First-principles data

crystal	symmetry	theory	result
ZnAlAsS	R3m	Boltzmann equation in r²SCAN+rVV10	coherence fraction κ$_C$/(κ$_P$ + κ$_C$) at room temperature from r2SCAN BTE calculations 0.51 %; max-to-min anisotropy ratio of the phonon thermal conductivity at room temperature from r²SCAN BTE calculations 1.05; 300 K lattice thermal conductivity (LTC) in the lowest-κ direction from r2SCAN Boltzmann transport calculations 18.87 W m⁻¹ K⁻¹; r2SCAN BTE mode-averaged phonon linewidth normalized by frequency at room temperature 0.98 %; Tr(κ$_L$)/3 at room temperature from DFT (r2SCAN) and the Boltzmann transport equation 19.51 W m⁻¹ K⁻¹
GaGeO$_3$	P$\bar{3}$1m	Boltzmann equation in r²SCAN	coherence fraction κ$_C$/(κ$_P$ + κ$_C$) at room temperature from r2SCAN BTE calculations 1.59 %; max-to-min anisotropy ratio of the phonon thermal conductivity at room temperature from r²SCAN BTE calculations 1.49; 300 K lattice thermal conductivity (LTC) in the lowest-κ direction from r2SCAN Boltzmann transport calculations 20.09 W m⁻¹ K⁻¹; r2SCAN BTE mode-averaged phonon linewidth normalized by frequency at room temperature 1.28 %; Tr(κ$_L$)/3 (r2SCAN, T = 300 K) 26.67 W m⁻¹ K⁻¹